1. Nb4Ni3Pt (Fmm2): DFT (r2SCAN) cell volume per atom 15 Å^3/atom
2. BiAs3Se6 (P21/m), (010) surface, 7.7 Å film: DFT (PBEsol) ionisation energy 5.3 eV
3. LaCuGa (P-62m), (10-10) surface, 12.2 Å film: DFT (PBEsol) surface energy per unit area 1.2 J/m^2
4. Zn5CdS2SeTe3 (Cm): PET-OMat-S (machine-learned potential) ΔE_f -0.6 eV per atom
5. Mg2In9Ga (P4/mmm), neutral In-site vacancy (site 3 of 4), 24-atom cell: hybrid DFT (HSE06) density of states N(E) averaged over approximately E_F ± 0.4 eV 0.386 states/eV per atom
6. Cu5Sb (C2/m), As on the Sb site, 1 in 6: hybrid DFT (HSE06) density of states N(E) averaged over approximately E_F ± 0.4 eV 0.204 states/eV per atom
7. YbPt2B (P6_222), neutral B-site vacancy, 36-atom cell, from the pure elements: DFT (r2SCAN) ΔE_f 1.8 eV
8. CaPtGeSi2 (I4mm): MACE-MPA-0 (machine-learned potential) c44 31.47 GPa, isotropic Poisson ratio (VRH) 0.358, longitudinal wave speed c_L in a polycrystal 4.573 km/s, v_t (polycrystal) 2.152 km/s, elastic Debye temperature θ_D 272.0 K